Calculated properties

formula & theory & remark & static k value \\
\hline
amorphous La57Ti28Al15 oxide & r2SCAN meta-GGA & a learned potential made the glass & 22.4 \\
amorphous Hf51Al38Zr11 oxide & r2SCAN meta-GGA & a learned potential made the glass & 15.6 \\
amorphous 55.5In$_2$O$_3$-31.9GeO$_2$-12.6Ga$_2$O$_3$ (mol%) & r2SCAN meta-GGA & a learned potential made the glass & 14.1 \\
a-Hf$_{0.53}$Al$_{0.47}$O$_{1.219}$N$_{0.364}$ & r2SCAN meta-GGA & a learned potential made the glass & 16.5 \\
amorphous As26Ge20Se54 & r2SCAN meta-GGA & a learned potential made the glass & 10.0 \\
a-Ge$_{22}$Sb$_7$Se$_{43}$Te$_{28}$ & r2SCAN meta-GGA & a learned potential made the glass & 15.8 \\
amorphous 42.1SiO$_2$-40.9CaO-17Al$_2$O$_3$ (mol%) & r2SCAN meta-GGA & a learned potential made the glass & 8.20 \\
amorphous 60Al$_2$O$_3$-16HfO$_2$-16ZrO$_2$-8SiO$_2$ (mol%) & r2SCAN meta-GGA & a learned potential made the glass & 9.86 \\
amorphous Hf79Al12Sr9 oxide & r2SCAN meta-GGA & a learned potential made the glass & 16.6 \\
amorphous Hf37Al33Ti30 oxide & r2SCAN meta-GGA & a learned potential made the glass & 18.3 \\
a-Si$_{47}$N$_{43}$O$_{10}$ (mass density 2.589 g cm⁻³) & r2SCAN meta-GGA & a learned potential made the glass & 8.21 \\
amorphous Hf90Ge5Te5 oxide & r2SCAN meta-GGA & a learned potential made the glass & 18.6 \\